| Formula | Space group | Method | Lattice parameter along the a axis [angstrom] | Unit-cell edge length c [angstrom] |
|---|---|---|---|---|
| indium oxide | R3m | r²SCAN | 3.507 | 18.91 |